DFT results

the breakup of the free ZrCl₃(NSi₂H₆)⁻ ion into separated ZrCl₃ and NSi₂H₆⁻ fragments was studied in ωB97M-V//ωB97X-D3(BJ) (remark: not checked against measurements), where its dissociation energy at 0 K equals 3.07 eV. Within ωB97M-V//ωB97X-D3(BJ), the gas-phase dissociation SiHFBrI⁺ → SiFBrI⁺ + H (remark: not checked against measurements) is found to have a dissociation energy at 0 K of 1.62 eV. Within ωB97M-V//ωB97X-D3(BJ), the reaction NiOI⁺(g, rearranged) → NiI⁺(g) + O(g) (remark: not checked against measurements; unsure, as CCSD(T) disagrees; spin-contaminated; lacks the spin-orbit correction; a ground state's spin is unsure) is found to have a dissociation energy at 0 K of 2.42 eV. the gas-phase dissociation Mo(NtBu)(NH2)⁺ → Mo(NH2)⁺ + NtBu was studied in ωB97M-V//ωB97X-D3(BJ) (remark: not checked against measurements), where its dissociation energy at 0 K equals 4.71 eV. the gas-phase dissociation AuCl(NH3)⁺ → Au(NH3)⁺ + Cl was studied in ωB97M-V//ωB97X-D3(BJ) (remark: not checked against measurements), where its dissociation energy at 0 K equals 1.92 eV. the gas-phase dissociation ScH2⁻ → ScH + H⁻ was studied in ωB97M-V//ωB97X-D3(BJ) (remark: not checked against measurements; spin-contaminated; a ground state's spin is unsure), where its dissociation energy at 0 K equals 2.62 eV. Within ωB97M-V//ωB97X-D3(BJ), the gas-phase dissociation SnH3(vinyl)⁻ → SnH2(vinyl)⁻ + H (remark: not checked against measurements; the ion is at best metastable) is found to have a dissociation energy at 0 K of 0.81 eV. Within ωB97M-V//ωB97X-D3(BJ), the gas-phase dissociation LaCl3(NH3)⁻ → LaCl2(NH3) + Cl⁻ (remark: not checked against measurements) is found to have a dissociation energy at 0 K of 2.71 eV. Within ωB97M-V//ωB97X-D3(BJ), the gas-phase dissociation MoCp(NO)⁻ → Mo(NO) + Cp⁻ (remark: not checked against measurements; spin-contaminated) is found to have a dissociation energy at 0 K of 3.18 eV. the gas-phase dissociation ZrCl2(NEtMe)⁻ → ZrCl2 + NEtMe⁻ was studied in ωB97M-V//ωB97X-D3(BJ) (remark: not checked against measurements), where its dissociation energy at 0 K equals 4.33 eV. the gas-phase dissociation nPrSH⁺ → CH2CH2SH + CH3⁺ (parent molecule: 1-propanethiol) was studied in ωB97M-V//ωB97X-D3(BJ) (remark: not checked against measurements), where its dissociation energy at 0 K equals 4.42 eV. the dissociation of FeBr(CO)₂⁺ into FeBr(CO) and CO⁺ in the gas phase was studied in ωB97M-V//ωB97X-D3(BJ) (remark: not checked against measurements), where its dissociation energy at 0 K equals 7.25 eV. Within ωB97M-V//ωB97X-D3(BJ), the gas-phase dissociation Mo(allyl)(CO)2⁺ → Mo(allyl)(CO) + CO⁺ (remark: not checked against measurements; a ground state's spin is unsure) is found to have a dissociation energy at 0 K of 9.26 eV. Within ωB97M-V//ωB97X-D3(BJ), the gas-phase dissociation Ni(C2Me2)(CO)3⁻ (in loosely held pieces) → Ni(C2Me2)(CO)2⁻ + CO (C2Me2: 2-butyne) (remark: not checked against measurements; the double hybrid and the other functionals disagree) is found to have a dissociation energy at 0 K of 0.89 eV. Within ωB97M-V//ωB97X-D3(BJ), the gas-phase reaction MoCl₅(NH₂)⁻ → MoCl₄(NH₂) + Cl⁻ (remark: not checked against measurements; far from the other functionals) is found to have a dissociation energy at 0 K of 1.94 eV. Within ωB97M-V//ωB97X-D3(BJ), the gas-phase dissociation SnMe2(NH2)⁺ → SnMe2 + NH2⁺ (remark: not checked against measurements) is found to have a dissociation energy at 0 K of 7.03 eV. Within ωB97M-V//ωB97X-D3(BJ), bond scission of AgCl⁺ in vacuum leading to separated Ag⁺ and Cl (remark: not checked against measurements) is found to have a dissociation energy at 0 K of 0.74 eV. Within ωB97M-V//ωB97X-D3(BJ), the gas-phase dissociation MoCp2Br⁺ → MoCp2 + Br⁺ (remark: not checked against measurements; a ground state's spin is unsure) is found to have a dissociation energy at 0 K of 8.26 eV. the gas-phase dissociation GeH2(NH3)⁺ → GeH(NH3)⁺ + H was studied in ωB97M-V//ωB97X-D3(BJ) (remark: not checked against measurements), where its dissociation energy at 0 K equals 1.91 eV. Within ωB97M-V//ωB97X-D3(BJ), the reaction GeHCl₂⁺(g) → GeCl₂⁺(g) + H(g) (remark: not checked against measurements) is found to have a dissociation energy at 0 K of 3.20 eV. Within ωB97M-V//ωB97X-D3(BJ), the gas-phase dissociation GaH3(AsH3)⁻ (in loosely held pieces) → GaH2(AsH3) + H⁻ (remark: not checked against measurements) is found to have a dissociation energy at 0 K of 3.20 eV. the gas-phase dissociation TiCl(NMe2)2⁻ → TiCl(NMe2)⁻ + NMe2 was studied in ωB97M-V//ωB97X-D3(BJ) (remark: not checked against measurements; a ground state's spin is unsure), where its dissociation energy at 0 K equals 3.30 eV. the dissociation of Fe(CO)₄(OH₂)⁺ into Fe(CO)₃(OH₂) and CO⁺ in the gas phase was studied in ωB97M-V//ωB97X-D3(BJ) (remark: not checked against measurements; the double hybrid and the other functionals disagree), where its dissociation energy at 0 K equals 8.63 eV. the gas-phase dissociation CH2=C=O⁻ → CH2C + O⁻ (parent molecule: ketene) was studied in ωB97M-V//ωB97X-D3(BJ) (remark: not checked against measurements; the ion is at best metastable), where its dissociation energy at 0 K equals 5.46 eV. the gas-phase dissociation RuCp(allyl)(CO)⁻ (rearranged) → RuCp(CO)⁻ + allyl was studied in ωB97M-V//ωB97X-D3(BJ) (remark: not checked against measurements; the ion is at best metastable), where its dissociation energy at 0 K equals 2.37 eV. Within ωB97M-V//ωB97X-D3(BJ), the gas-phase dissociation BH(OiPr)⁻ → BH + OiPr⁻ (remark: not checked against measurements) is found to have a dissociation energy at 0 K of 3.53 eV. Within ωB97M-V//ωB97X-D3(BJ), the gas-phase dissociation NiO2⁻ → NiO + O⁻ (remark: not checked against measurements; unsure, as CCSD(T) disagrees; a ground state's spin is unsure) is found to have a dissociation energy at 0 K of 4.71 eV. the gas-phase dissociation ZnCl2(py)⁺ → ZnCl2⁺ + pyridine (py: pyridine) was studied in ωB97M-V//ωB97X-D3(BJ) (remark: not checked against measurements), where its dissociation energy at 0 K equals 3.27 eV. the gas-phase dissociation AlMe(NCO)⁺ → Al(NCO) + CH3⁺ was studied in ωB97M-V//ωB97X-D3(BJ) (remark: not checked against measurements), where its dissociation energy at 0 K equals 4.45 eV. Within ωB97M-V//ωB97X-D3(BJ), the gas-phase dissociation BuPO3H2⁺ (rearranged) → CH2CH2P(O)(OH)2⁺ (rearranged) + C2H5 (parent molecule: butylphosphonic acid) (remark: not checked against measurements) is found to have a dissociation energy at 0 K of 2.72 eV. the gas-phase dissociation Co(MeCp)(CO)⁺ → Co(CO)⁺ + MeCp was studied in ωB97M-V//ωB97X-D3(BJ) (remark: not checked against measurements; a ground state's spin is unsure), where its dissociation energy at 0 K equals 3.30 eV. the reaction NiCl₂⁺(g) → NiCl⁺(g) + Cl(g) was studied in ωB97M-V//ωB97X-D3(BJ) (remark: not checked against measurements; a ground state's spin is unsure; spin-contaminated), where its dissociation energy at 0 K equals 1.57 eV.